formula & symmetry & theory & result \\
\hline
Sn2GeC5 & P3m1, no. 156 & HISS & V/N 12.2 Å3/atom \\
ordered BeTe0.25Se0.75 & Amm2, no. 38 & hybrid DFT (HSE06) & theoretical VBM–CBM gap 3.12 eV \\